First-principles data

crystal	space group	case	method	remark	result
polar orthorhombic HfO2 (space group 29) with a cation-site Ce fraction of 6.25%	-	0 GPa, one Hf30Ce2O64 quasirandom supercell, spatially uniform +P to −P switching, cross-plane oxygen motion through Pbcm	r2SCAN+rVV10	-	mean anion travel with respect to the cation sublattice 0.709 angstrom; effective anion charge averaged over the switching path -2.05 e
the reaction SiCl3I* → SiCl3* + I* on Si-terminated PtSi(011) (axes b < a < c)	-	-	harmonic transition-state theory on r2SCAN+rVV10//rev-vdW-DF2	the same calculation in rev-vdW-DF2 missed its lab check on barriers	log10(k1/s⁻¹), forward step, T = 200 °C 8.2; log10(k1/s⁻¹), forward step, T = 300 °C 9.0; log10(k1/s⁻¹), forward step, T = 400 °C 9.5; log10 of the site-normalized backward rate constant in s⁻¹ at unit coverages, 300 °C -7.4; log₁₀ of the surface reaction probability per collision from the gas phase at 300 °C -3.5
Mo(110) with half a monolayer of O adsorbed at three-fold hollows in a (2×1) pattern	-	Si atom (bonded to O and 3 C) of intact adsorbed SiMe3(OMe), θ = 0.89 nm⁻²	r2SCAN on r2SCAN+rVV10 geometries	at best metastable, as a reacted form is lower	Bader atomic charge q(Si) in the electronic ground state 2.87 e
Bi replacing Ba at the 180° (100) DW in tetragonal-phase BaTiO3	-	epitaxially strained to SrTiO3 (a and b fixed), charge state q = +1, defect at fractional coordinates (0, 0, 0) of the non-polar parent cell, one defect per 65 Å² of wall	HSE06 on r2SCAN+rVV10 geometries	not checked against measurements; the defect partly reverses its neighbours; uncorrected for its images' field, which can attract the wall	binding energy of the defect to the domain wall, positive for attraction 0.002 eV; absolute energy difference between the two domains 0.000 eV
aqueous half-reaction [SeO4]²⁻ + 2 H⁺ + 2 e⁻ ⇌ [SeO3]²⁻ + H2O	-	-	r2SCAN-D4/SMD//B3LYP-D4 with no outer waters	the same calculation in ωB97M-V/SMD missed its lab check; the method's mean absolute error on like measurements is 0.26 V	standard electrode potential vs SHE 0.52 V
amorphous In-Ga-Zn oxide (In:Ga:Zn = 1:2:1)	-	O atom (bonded to 2 Ga and 1 Zn; 3.80 Å from the defect) at interstitial H (charge -1; as H on metal; nearest metals Ga at 1.5 Å, Ga at 2.7 Å, In at 2.8 Å, Ga at 3.0 Å and Ga at 3.0 Å)	r2SCAN meta-GGA	not checked against measurements; a learned potential made the glass; usually not the lowest form at this charge; includes a lasting rearrangement of the glass; without the cell's charged background, about 0.2 eV higher per unit of positive charge; with the core hole its sign may differ	initial-state O 1s core-level binding energy shift relative to the O average in the defect-free film 0.19 eV; initial-state oxygen 1s core-electron binding energy minus that of the same atom without the defect 0.04 eV
single gas-phase pair of neutral Al and Pb atoms	-	lowest-lying state found, measured from the free-atom dissociation limit	scalar-relativistic CCSD(T)	not checked against measurements; lacks spin-orbit coupling, which matters here	pair interaction energy at an interatomic distance of 1 Å 136.4 eV; pair interaction energy at an interatomic distance of 1.1 Å 87.92 eV; pair interaction energy at an interatomic distance of 1.2 Å 57.82 eV; pair interaction energy at an interatomic distance of 1.3 Å 38.59 eV; pair interaction energy at an interatomic distance of 1.4 Å 25.95 eV; pair interaction energy at an interatomic distance of 1.5 Å 17.40 eV
Co at the Mo/TaN coincidence phase boundary, (110) plane of Mo against the Ta-terminated (0001) plane of WC-type TaN	-	Γ = 1/1.05 atoms/nm², 15:14 interface supercell, twisted by 0.4°, TaN lattice strained 1.4% and -0.7%	DFT (PBEsol)	the same calculation in r2SCAN missed its lab check; an idealized interface, with no sites tried inside the TaN	Rice-Wang embrittlement energy per solute atom, signed negative for embrittlers and positive for cohesion enhancers, solute ending up on the Mo fracture surface -0.18 eV
amorphous 1:1:2 indium-gallium-zinc oxide	-	O atom (bonded to 1 In and 3 Zn; 3.39 Å from the defect) at an O vacancy (charge 0; the missing O was bonded to 1 Ga and 3 Zn; nearest metals Ga at 1.4 Å, Zn at 1.7 Å, Zn at 2.0 Å, Zn at 2.2 Å and In at 2.9 Å)	HSE06 on r2SCAN geometries	such values missed their lab check; a learned potential made the glass	NQCC C_Q for ¹⁷O -2.91 MHz
polar orthorhombic (Pca21) ZrO2 with Sc on 6.25% of the cation sites and F on 3.12% of the anion sites	-	stress-free, one quasi-random Zr30Sc2O62F2 cell, single domain, axis 1 the long one and 3 along the polarization as counted from fluorite	DFT-LDA	not checked against measurements	stress-form piezoelectric constant (e33) -1.62 C/m2; stress-form piezoelectric constant (e31) -1.18 C/m2; stress-form piezoelectric constant (e32) -1.64 C/m2; stress-form piezoelectric constant (e15) -0.20 C/m2; stress-form piezoelectric constant (e24) 0.70 C/m2
gas-phase reaction [MgI2]2 → 2 MgI2	-	-	PBE0-D3(BJ)	not checked against measurements	dissociation enthalpy at 298 K 146.3 kJ/mol; ΔS_rxn at 298 K and 1 bar 144 J/(mol K)
AlMe2Cl adsorbed on bare Cu(111)	-	coverage 1.14 per nm², intact	r2SCAN+rVV10	-	surface deformation energy 0.04 eV; adsorbate deformation energy 0.68 eV; interaction energy of the strained adsorbate and surface in the distortion/interaction analysis -2.02 eV; adsorption energy contribution from nonlocal vdW correlation -0.47 eV
HNEtMe adsorbed on bare Ir(111)	-	coverage 0.98 × 10¹⁴ cm⁻², molecular state	r2SCAN+rVV10	-	adsorbate charge state from Bader charge analysis (net charge, electron gain negative) 0.21 e; change in work function on adsorption (ΔΦ) -1.37 eV
Al–CH3CH(CH2)CH3 bond cleavage in Al(CH3CH(CH2)CH3)* to give Al* + CH3CH(CH2)CH3* on the Al-terminated (110) surface of Al3Ta	-	-	RPBE//rev-vdW-DF2	this method puts whole depositions too far uphill	reaction energy E_rxn, non-interacting separate adsorbates -0.05 eV
O3 on NH-terminated θ-TaN(0001), a complete NH layer occupying the next N sites	-	coverage 1.12 per nm², reacted: split into O (on Ta) and O2H (with H from the surface, on Ta), 1 O-O bond opened	vdW-DF2	not checked against measurements; an idealized termination; other products may be lower	ΔE_ads, reactive, from the gas phase (exothermic < 0) -6.25 eV
aqueous half-reaction [SnF(OH)3(H2O)2] + 2 H⁺ + 2 e⁻ ⇌ [SnF(OH)(H2O)2] + 2 H2O	-	-	ωB97M-V/SMD//B3LYP-D4 with 12 explicit outer waters plus a DLPNO-CCSD(T) correction found without them	the method's mean absolute error on like measurements is 0.09 V	standard electrode potential vs SHE 0.10 V
CH2CHCH* on Si-terminated t-WSi2(112)	-	-	optB88-vdW//rev-vdW-DF2	the same calculation in rev-vdW-DF2 missed its lab check	formation energy relative to CH4(g) and H2(g) 2.32 eV
otherwise hydrogen-covered silicon (001)-(2×1) surface with SB steps in the rebonded configuration	-	reaction CH3* + H* → CH4(g) (recombinative desorption) at the two atoms of the upper terrace's last dimer (Ge-CH3 and Ge-H), surface supercell of 4.73 nm²	HSE06-D3(BJ)//r2SCAN+rVV10	r2SCAN+rVV10 missed its lab check on barriers	Ea 2.41 eV; Ea,rev (from adsorbed products) 1.50 eV
oxygen vacancy in amorphous Ga–Zn–O (Ga:Zn = 1:1)	-	number of atoms: 162, sample index: 8	HSE06 + transition-state theory with r2SCAN prefactors	a learned potential made the glass; not checked against measurements	log10 diffusion coefficient (cm²/s) of the defect with charge +2 at T = 100 °C -30.3; log10 diffusion coefficient (cm²/s) of the defect with charge +2 at T = 200 °C -23.8; log10 diffusion coefficient (cm²/s) of the defect with charge +2 at T = 300 °C -19.6; log10 diffusion coefficient (cm²/s) of the defect with charge +2 at T = 400 °C -16.7
rhenium atom replacing platinum in a free-standing 1T-PtSe2 monolayer	-	-	HSE06 hybrid DFT	such sites, shapes and spins missed their lab check	M_tot (spin only, q = +1) 2 μB; shortest Re–Se interatomic distance at charge +1 2.44 angstrom; Re Bader charge, charge state +1 1.08 e; M_tot (spin only, q = 0) 3 μB; shortest Re–Se interatomic distance at charge 0 2.55 angstrom; Re Bader charge, charge state 0 1.14 e
bare monoclinic ZrO2(-111)	-	C atom (bonded to 3 H and N; one of 4 alike) of intact adsorbed Hf(NEtMe)4, coverage 0.75 per nm²	HSE06 ΔSCF on r2SCAN+rVV10 geometries	not checked against measurements	C 1s binding energy shift vs. C bound to 3 H and N in gaseous TEMAH -0.79 eV
amorphous In-Ga-Zn oxide (In:Ga:Zn = 4:1:1)	-	In atom (neighbours O at 2.06, 2.14, 2.14, 2.25 and 2.27 Å; H at 1.95 Å; nearest metal In at 3.20 Å; 1.95 Å from the defect) at an O vacancy holding two H (charge 0; as two H on metals; the missing O was bonded to 3 In and 1 Zn; nearest metals In at 2.1 Å, In at 2.1 Å, In at 2.1 Å, In at 3.3 Å and In at 3.8 Å)	r2SCAN meta-GGA	such values missed their lab check, which had only other elements; a learned potential made the glass; includes a lasting rearrangement of the glass	QCC C_Q for In-115 75 MHz; asymmetry ηQ of the quadrupole coupling tensor 0.71
gaseous BMe(OtBu)	-	name: (tert-butoxo)(methyl)boron	ωB97M-V//ωB97X-D3(BJ)	-	root-mean-square radius of the orbital emptied on vertical ionisation 1.6 angstrom
AlH2(hfac) adsorbed on Al-terminated θ-CuAl2(001)	-	hfac: hexafluoroacetylacetonate	r2SCAN+rVV10//rev-vdW-DF2	the same calculation in rev-vdW-DF2 missed its lab check on binding energies	Gibbs free energy change on adsorption (harmonic) at 200 °C and 10 Pa -1.52 eV; Gibbs free energy change on adsorption (harmonic) at 300 °C and 10 Pa -1.21 eV; Gibbs free energy change on adsorption (harmonic) at 400 °C and 10 Pa -0.90 eV
wurtzite BeO	P63mc	interstitial Mo	HSE06 hybrid DFT	a lower state may be missing; less sure for a partly filled d or f shell; the host's gap may be too narrow; the guest may have taken a host atom's site; this method missed its lab check	ε(4+/3+) − Ev 1.32 eV; Ec − ε(4+/3+) 8.25 eV
amorphous HfO2 surface bearing 6.7 OH groups per nm²	-	reaction Ru(tmm)(CO)3 → Ru(tmm)(CO)2* + CO (Ru(tmm)(CO)3 = tricarbonyl(trimethylenemethane)ruthenium) at a full inhibitor layer of (dimethylamino)trimethylsilane (bound by SiMe3(NMe2) + H* → SiC3H9* + C2H7N; 2.5 per nm²), less one molecule per cell,, at a gas pressure of 10 Pa, in a 1.19 nm² simulation cell	transition-state theory on r2SCAN+rVV10	not checked against measurements; one patch of a glass that a learned potential made; with estimated vibrations	Arrhenius activation energy for desorption of the gaseous product at 250 °C 0.22 eV; log10 of the pre-exponential of the product desorption step in s⁻¹ at 250 °C 13.9; log10 k_des (k_des in s⁻¹) for the gaseous product at 250 °C 11.7
solid Ti(C4H12AsClN2)(NMe2)Cl3 (C4H12AsClN2 has SMILES CN(C)[As](Cl)N(C)C)	-	molecular solid, P21/c, 4 f.u. per primitive cell	rev-vdW-DF2	-	mass density 1.810 g/cm3; lattice parameter along the unique axis 15.632 angstrom
PtAl2	Fm-3m	Cl_i diffusion, HCl and H2 partial pressures of 1 bar each, dilute-solution approximation, compound formation neglected	RPBE + harmonic transition-state theory on rescaled r2SCAN geometries and vibrations	not checked against measurements; a lower, broken-up form of the interstitial isn't counted; an unconverged hop may be higher; the barrier differs much at the rougher settings that chose the path	log₁₀ of the permeability Φ (atoms m⁻¹ s⁻¹) at 100 °C -31.9; log₁₀ of the permeability Φ (atoms m⁻¹ s⁻¹) at 400 °C -9.7; log₁₀ of the permeability Φ (atoms m⁻¹ s⁻¹) at 800 °C 0.7
α-quartz SiO2	P3221	nearest-neighbor B_Si–C_O pair, -1 charge state, S = 1, near-C1 symmetry	PBEsol on HSE06 geometries	such values missed their lab check; not corrected for spin contamination; values under 150 MHz may be the supercell's	DSS 20998 MHz; unsigned ZFS E value (electron spin dipolar term only) 121 MHz
gaseous Ge(CH2Ph)Cl3	-	name: (benzyl)trichlorogermane	ωB97M-V//ωB97X-D3(BJ)	-	C 2p character of the orbital vacated on vertical ionization 90 %; root-mean-square radius of the orbital emptied on vertical ionisation 2.2 angstrom
amorphous 1:4:1 indium-gallium-zinc oxide	-	O atom (bonded to 1 In, 1 Ga and 2 Zn; 3.78 Å from the defect) at an O vacancy holding two H (charge +2; as one H on metal and a hydroxyl; the missing O was bonded to 3 Ga; nearest metals Ga at 1.8 Å, Ga at 2.4 Å, Ga at 2.8 Å, Ga at 2.9 Å and Ga at 3.1 Å)	r2SCAN meta-GGA	such values missed their lab check; a learned potential made the glass	NQCC C_Q for ¹⁷O -2.97 MHz; asymmetry ηQ of the quadrupole coupling tensor 0.55
polar Pca2₁ phase of ZrO2 with 6.25 cat.% Gd and compensating vacancies on 1.56% of O sites	-	(111)-oriented film at -1% epitaxial strain, biaxial, one Zr30Gd2O63 special quasirandom structure, uniform switching in which polar layers become spacers and vice versa	HSE06 on r2SCAN+rVV10 geometries	4f levels left out	computed band-gap energy (at the transition state) 5.45 eV